BaTiS4(110) surface (space group C2/c), film 12.7 angstroms in thickness | HSE12 (remark: doubtful: it includes the strain energy of another functional's geometry) | surface energy γ 0.26 J m⁻²
SrCa2Mg2Ga2 (space group R-3m), (11-20) surface, 4.8 Å film | r2SCAN | surface energy γ 0.66 J m⁻²
Hf4VN4(110) surface (space group I4/m), film 19.5 angstroms in thickness | r2SCAN | surface energy γ 2.89 J m⁻²
Cs2RuO2Cl4 (space group I4/mmm), (100) surface, 7.2 Å film | PBEsol | surface energy γ 0.08 J m⁻²